[MACE-MPA-0+D3(BJ) (machine-learned potential)] Ga2TeSe (space group R3m), biaxially strained by -1% in the (0001) plane: energy relative to the unstrained cell = 1.424 meV/atom, mean in-plane stress, positive in tension = -0.857 GPa
[DFT-LDA] rutile tin(IV) oxide (space group P42/mnm), ε_[001] = +1.5%, uniaxial: energy relative to the unstrained cell = 2.604 meV/atom, uniaxial stress, positive in tension = 4.704 GPa